Simulation summary

1. amorphous SiO2 with 4.1 OH per 100 Å² of surface, reaction [C4H7O2]* + Ru(tmm)(CO)3 → [C4H7O2]Ru(tmm)(CO)2* + CO (Ru(tmm)(CO)3 = tricarbonyl(trimethylenemethane)ruthenium) at a full inhibitor layer of butanoic acid (bound by nPrCOOH + OH* → C4H7O2* + H2O; 3.4 per nm²), 1.45 nm² surface unit cell: rev-vdW-DF2//r2SCAN+rVV10 (remark: not checked against measurements; an unconfirmed saddle; one patch of a glass that a learned potential made; the slab has a lower form) saddle-point energy relative to the isolated reactants 1.41 eV, activation energy E_a referenced to the adsorbed state 2.04 eV
2. SiC (space group No. 186), substitutional Al on the Si site at the (6,2) double Shockley stacking fault on the (0001) plane, 4H, Zhdanov symbol read toward the Si-face, q = -1, referenced to its hexagonal site in bulk on the low-energy side of the polar stacking fault: PBEsol on rescaled r2SCAN geometries (VASP) (remark: not checked against measurements; uncertain by about 0.01 eV from the potential step across the fault) relative energy of the site in a cubic-stacked layer 0.9 Å from the fault centre towards the anion-terminated face 0.215 eV, site energy at 1.6 Å from the fault center toward the cation face (cubic stacking) 0.150 eV, site energy at 4.1 Å from the fault center toward the cation face (cubic stacking) 0.078 eV
3. gaseous CH3OCH2C(CH3)OH: ωB97M-V//ωB97X-D3(BJ) (remark: not checked against measurements) adiabatic ionization energy (AIE) 5.85 eV
4. cyclo[CCCHCHCH] adsorbed on Mo(110) precovered with 10.7 O per nm², 1.12 nm² surface supercell: optB88-vdW//rev-vdW-DF2 (remark: the same calculation in rev-vdW-DF2 missed its lab check on clean surfaces; the layer has a lower arrangement that the search missed) E_form using CH4 gas and H2 gas as references 5.11 eV, adsorption energy penalty vs. the clean surface (positive = weaker binding) 0.93 eV
5. Y (space group No. 194), twin-like I3 (T2) stacking fault on (0001) planes: DFT-r2SCAN (remark: rough) dilatation normal to the fault plane 0.12 Å
6. 4H-SiC (P63mc) with Sn on 2.78% of the C sites (1.3×10²¹ cm⁻³), periodic array of neutral dopants, site beside 4 Si (hexagonal), at the undoped r2SCAN lattice, site symmetry 3m, no spin-orbit coupling: TASK on r2SCAN geometries (remark: not checked against measurements; another form is close in energy, and other methods may prefer it; the valence band edge is ill-defined) calculated mean energy of the second-lowest impurity band in the gap (above the valence band edge) 0.76 eV, calculated bottom of the second-lowest impurity band in the gap (above the valence band edge) 0.54 eV, calculated top of the second-lowest impurity band in the gap (above the valence band edge) 1.47 eV, filling of the second-lowest impurity band in the gap 100 %, share on Sn of the second-lowest impurity band in the gap 33 %, share on Sn's neighbors of the second-lowest impurity band in the gap 20 %
7. aqueous [NbO(C2H3O2)(OH)3(H2O)]⁻, distorted octahedral, singlet, ligand bound by 1 carboxyl O; ligand, in any protonation state: acetate: ωB97M-V/SMD//B3LYP-D4 with no outer waters Nb–ligand Wiberg bond order (carboxyl O donor) 0.39, Wiberg bond index between niobium and the oxo oxygen 1.76, lowest Nb–OH WBI 0.74, highest WBI among the Nb–OH bonds 0.77, Wiberg bond index for Nb–O(aqua) 0.17
8. clean anatase TiO2(101), surface Ti atom (bonded to 5 O, and to O of the adsorbate; 0.6 Å below the adsorbate-free surface's top heavy atom) beside intact adsorbed MoO2Cl2, adsorption density 0.86 nm⁻²: r2SCAN ΔSCF on r2SCAN+rVV10 geometries (remark: its lab check passed, but had no case like this; partly dissociated, with a bond stretched by over 18%; its calibration, in a metal, may not carry over; less sure for a transition metal in a compound) Ti 2p3/2 binding energy (referenced to the vacuum level of the adsorbate-free surface, calibrated to one measured line) 463.44 eV
9. bare W(110), C atom (in CH3S; bonded to 3 H and S) of reacted MeSH (split into CH3S (on W) and H (on W)), coverage 0.88 per nm²: RPBE ΔSCF on r2SCAN+rVV10 geometries (remark: its lab check passed, but had no case like this; other products may be lower) C 1s XPS peak position on a Fermi-referenced binding-energy scale calibrated with one measured line 284.85 eV
10. Si(100) 2×1 with both atoms of every dimer bearing one H, etch step (*O)2(*SiH)SiF + HF(g) → (*O)2SiF2 + *SiH2 (HF breaking the Si-Si dimer bond; O inserted in two of its back bonds), surface unit cell of 1.18 nm²: ωB97M-V//r2SCAN+rVV10 (remark: not checked against measurements) pre-reaction adsorption energy, negative for a bound state -0.27 eV, reaction energy relative to the separated reactants -2.02 eV
11. low-density amorphous InGaZnO4 (5.53 g/cm³), In atom (neighbours O at 2.11, 2.15, 2.18, 2.21, 2.21 and 2.24 Å; nearest metal Ga at 2.94 Å; 4.65 Å from the defect) at an O vacancy (charge +1; the missing O was bonded to 2 Ga and 3 Zn; nearest metals Ga at 1.6 Å, Zn at 2.3 Å, Zn at 2.4 Å, Ga at 2.4 Å and Zn at 2.4 Å): HSE06 on r2SCAN geometries (remark: not checked against measurements; a learned potential made the glass; this method's Ga and In couplings were 30 to 70% too small in two measured radicals; the isotropic part lacks core polarization; this form is never the stable one in HSE06) isotropic ¹¹⁵In HFCC 82.6 MHz, ¹¹⁵In hyperfine interaction along the principal axis of weakest coupling 80.4 MHz, ¹¹⁵In hyperfine coupling tensor principal component (intermediate in magnitude) 80.8 MHz, ¹¹⁵In hyperfine interaction along the principal axis of strongest coupling 86.5 MHz
12. ion-pair production in the gas phase (e + WCl3Br2 → WCl2Br2⁺ + Cl⁻ + e): ωB97M-V//ωB97X-D3(BJ) (remark: not checked against measurements) E_th (thermochemical, 0 K) 7.11 eV
13. W substituting for Ru in amorphous Ru80P20, mean of the per-site values: DFT-r2SCAN (remark: not checked against measurements; a learned potential made the glass; sites were chosen for an easy hop of the host's atom) impurity–vacancy binding energy with a neighboring V_Ru (positive values mean attraction) 0.04 eV, vacancy exchange barrier with a neighboring Ru vacancy 0.77 eV
14. cyclo[C(C)CHCHCHCH]* → cyclo[C(C)CCHCHCH]* + H* on Ru(0001): harmonic transition-state theory on r2SCAN+rVV10//rev-vdW-DF2 (remark: the same calculation in rev-vdW-DF2 missed its lab check on barriers) log10 k_f(200 °C) in s⁻¹ 5.8, log10 k_f(300 °C) in s⁻¹ 7.1, log10 k_f(400 °C) in s⁻¹ 8.1, log10 of the reverse rate coefficient in s⁻¹ per surface site at 300 °C, for unit coverages of the reacting species 8.0
15. wurtzite ZnO (space group No. 186), complex of an interstitial hydrogen atom and a copper atom occupying a zinc lattice site, charge +1, Cs symmetry, local vibrational mode: the 2nd highest of 4, a bend or wag of H across its bond to O: DFT-r2SCAN harmonic frequency 681 cm⁻¹, ¹⁸O-labelled mode wavenumber in the harmonic approximation (label replacing one ¹⁶O at 0.97 Å from the H of the defect) 678 cm⁻¹
16. tetragonal (P42/nmc) Hf0.5Zr0.5O2 with Ge on 9.38% of the cation sites, stress-free, one quasi-random Zr15Hf14Ge3O64 cell: DFT (LDA) (remark: not checked against measurements) pseudocubic lattice parameter, shortest axis 4.997 Å, intermediate-length cell edge in the pseudocubic setting 5.046 Å, longest cell edge in the pseudocubic setting 5.057 Å
17. InAl7N8 (space group Cm), P on N's site, an ordered alloy, on the 2a site with 4 Al neighbours at a mean 1.94 Å: r2SCAN with HSE06 band edges (remark: a charge may not be stable; the host's gap may be too narrow) (+2/+1) charge transition level above the VBM 0.36 eV, (+2/+1) charge transition level below the CBM 4.17 eV
18. gaseous Sn(GeH3)Cl3, name: trichloro(germyl)tin: binary-encounter-Bethe (BEB) theory on Hartree-Fock orbitals with an ωB97M-V threshold (remark: not checked against measurements) ⟨σ_ion v⟩ for Maxwellian electrons at kT_e = 2 eV 2.7e-16 m³/s, ⟨σ_ion v⟩ for Maxwellian electrons at kT_e = 3 eV 2.8e-15 m³/s, ⟨σ_ion v⟩ for Maxwellian electrons at kT_e = 5 eV 2.1e-14 m³/s, ⟨σ_ion v⟩ for Maxwellian electrons at kT_e = 10 eV 1.2e-13 m³/s
19. adsorbate-free Rh (111) facet, N atom (in C2CoNO3; bonded to O and Co) of reacted Co(CO)3(NO) (split into C2CoNO3 (on Rh) and CO (on Rh)), adsorption density 1.01 nm⁻²: r2SCAN+rVV10 (remark: other products may be lower) N-O bond distance 1.15 Å, N-Co bond distance 1.62 Å, height above the topmost non-hydrogen atom of the adsorbate-free surface 3.4 Å
20. zinc-blende InAs (space group No. 216), zirconium atom occupying an indium lattice site: DD-RSH-CAM + a hydrogenic model with r2SCAN's band mass (remark: spin-orbit coupling matters here, and is left out; less sure for a partly filled d or f shell; this method missed its lab check) (+1/0) charge transition level above the VBM 0.53 eV, (+1/0) charge transition level below the CBM 0.00 eV
21. an extra Al atom in amorphous AlN, Fermi level at mid-gap: DD-PBE0 on r2SCAN geometries (remark: not checked against measurements; a learned potential made the glass) q of the most stable charge state 3 e
22. As-substituted 3C-SiC (F-43m) at a doping level of 3.0×10²¹ atoms/cm³ (6.25% of Si lattice positions), neutral dopants on a regular lattice, r2SCAN cell of the dopant-free crystal, SOC off: DFT-r2SCAN (remark: not checked against measurements) ε_F − ε_c for rigid undoped-host bands at matched electron concentration 0.960 eV, g(E_F) of the undoped host in the rigid-band model at equal electron concentration 5.6e+21 per eV per cm³
23. vacancy of P beside a vacancy of P in the same plane in free-standing monolayer phosphorene: DFT-HSE06 (remark: such values missed their lab check) (0/-1) charge transition level above the VBM 1.84 eV, (0/-1) charge transition level below the CBM -0.25 eV, defect level ε(0/-1) with respect to the vacuum level -3.62 eV
24. ion-pair production in the gas phase (e + GeClBr3 → GeClBr2⁺ + Br⁻ + e): B2GP-PLYP-D3(BJ)//ωB97X-D3(BJ) (remark: not checked against measurements) E_th (thermochemical, 0 K) 8.06 eV